When KCuZnTe2 (I-4m2) is calculated with an optimally tuned hybrid (PBE-based, with a spin-orbit correction), the offset of the lowest direct gap above the band gap, calculated with the optimally tuned hybrid is 0.07 eV.

We ran r²SCAN+rVV10 on La<sub>4</sub>Sn<sub>3</sub> (I-43d, no. 220) and found that its compression modulus is 51 GPa.

When α-Bi<sub>2</sub>O<sub>2</sub>(SeO<sub>3</sub>) (Aem2, no. 39) is calculated with the study of doping limits (r²SCAN+rVV10, against HSE06's band edges), the n-type doping limit below the CBM is 1.51 eV and the p-type Fermi-level pinning energy above the valence-band maximum is 1.29 eV.

When Ag<sub>2</sub>HgSI<sub>2</sub>(310) (Cmc2<sub>1</sub>, no. 36) is calculated with r²SCAN+rVV10, the surface formation energy is 0.22 J/m^2.

We ran DFT (r2SCAN) on the (210) surface of Nb6ReAu (Pm-3) and found that its vacuum work function is 4.13 eV.

We ran r²SCAN+rVV10 on AgCuIn<sub>2</sub>Te<sub>2</sub>S<sub>2</sub> (C2, no. 5) and found that its heat of formation is -0.42 eV/atom.

We ran DFT (r2SCAN) on Mg<sub>16</sub>Ag<sub>23</sub>Zn<sub>8</sub> (P2, no. 3) (NM calculation) and found that its heat of formation is -0.15 eV/atom.

We ran DFT (r2SCAN) on CaAg<sub>4</sub>Al<sub>2</sub> (I4/mmm, no. 139) and found that its heat of formation is -0.23 eV/atom.

When ThFe<sub>2</sub>SiC(112) (Cmcm, no. 63) is calculated with DFT (r2SCAN), the vacuum work function is 3.62 eV.

We ran DFT (r2SCAN) on Ag<sub>2</sub>CdSnSe<sub>2</sub>S<sub>2</sub>(100) (C2, no. 5) (remark: on (100), next to Ag and S) and found that its ΔE‡_diss from H<sub>2</sub>(g) (r²SCAN) is 1.528 eV, its r2SCAN dissociative adsorption energy of H<sub>2</sub> (adjacent fragments) is 1.39 eV and its E<sub>TS</sub> for H<sub>2</sub> dissociation in r2SCAN is 1.53 eV.

We ran DFT (r2SCAN) on double perovskite Sr<sub>2</sub>SmSbO<sub>6</sub> and found that its volume is 14.5 Å³/atom.

We ran DFT (r2SCAN) on SrGa<sub>4</sub>O<sub>7</sub> (C2/c, no. 15) and found that its rigidity modulus is 37 GPa and its Young's modulus E is 100 GPa.

When MgHgSi<sub>2</sub>P<sub>4</sub>(110) (I-4, no. 82) (against: GaP) is calculated with HSE06, as a correction to r²SCAN+rVV10 (remark: from the mean of two faces 0.4 eV apart), the E<sub>vac</sub> − E<sub>VBM</sub> (HSE06) is 5.90 eV and the HSE06 electron affinity is 3.72 eV.

We ran DFT (r2SCAN) on MgZnGe(100) (Pnma, no. 62) (remark: on (100), C next to Mg, H to Ge and Mg) and found that its r2SCAN activation energy for dissociation of adsorbed CH<sub>4</sub> is 1.46 eV, its ΔE‡_diss from CH<sub>4</sub>(g) (r²SCAN) is 1.368 eV and its E<sub>TS</sub> for CH<sub>4</sub> dissociation in r2SCAN is 1.37 eV.

When a neutral O monovacancy in Na<sub>2</sub>CoP<sub>2</sub>O<sub>7</sub> (P-42<sub>1</sub>m, no. 113) is calculated with r²SCAN+U, the total magnetic moment change ΔM upon vacancy formation is 0.00 μ_B.

When andalusite-type Al<sub>2</sub>GeO<sub>5</sub> is calculated with HSE06 (on a learned potential's structures, which DFT didn't relax again where its forces were small, with any size correction from that potential's own relaxations, and in HSE06's lattice), the E<sub>m</sub> (H_i, lowest-barrier path, HSE06) is 1.255 eV.

We ran r²SCAN+U on a (111)-oriented surface of antipovite (Cu<sub>5</sub>O<sub>2</sub>(PO<sub>4</sub>)<sub>2</sub>) and found that its E<sub>vac</sub> − E<sub>VBM</sub> is 7.70 eV.

When RbCr3O8 (C2/m) is calculated with hybrid DFT (HSE06), the calculated E<sub>gap</sub> is 3.20 eV.

We ran DFT (r2SCAN) on MgHf<sub>4</sub>N<sub>5</sub>(101) (C2/m, no. 12) and found that its vacuum work function is 1.93 eV.

When Zr<sub>2</sub>V<sub>2</sub>C<sub>3</sub> (Pm, no. 6) is calculated with DFT (r2SCAN), the heat of formation is -0.64 eV/atom.

We ran DFT (r2SCAN) on TaSb<sub>3</sub>O<sub>7</sub> (P2<sub>1</sub>, no. 4) and found that its crystallographic density D<sub>x</sub> is 6.24 g/cc, its energy relative to competing phases is 65 meV per atom and its atomization energy per atom is 5.12 eV/atom.

We ran r²SCAN+rVV10 on MgAgAs-type ScAuSn and found that its heat of formation is -0.86 eV/atom.

We ran r²SCAN+rVV10 on Rh7VSe36Cl24 (P1) and found that its calculated E<sub>gap</sub> is 0.91 eV.

We ran HSE06+D3 on Al(CH4ON2)(CH4PO3N2)(CH5PO3N2)2(OH)2 (P1) and found that its calculated lowest direct bandgap is 5.45 eV, its crystallographic density D<sub>x</sub> is 1.76 g/cc and its energy relative to competing phases is 148 meV per atom.